{"compound": "TiB2O5", "space_group": "C2", "method": "r²SCAN+rVV10", "volume per atom [Å^3/atom]": 9.9}